Within r²SCAN, La3Gd3AuBi2 (space group P-62m) is found to have a compression modulus of 54 GPa.
Within r2SCAN+U+rVV10, Pb3FeAs8O24 (space group P-31m) is found to have a V/N of 12.0 A^3/atom.
Within GGA-PBEsol, Li3CuMo2O8 (space group R-3m) is found to have a V/N of 10.7 A^3/atom.
MnCN2 (manganese carbodiimide) (space group R-3m) was studied in HSE, where its V/N equals 11.7 A^3/atom.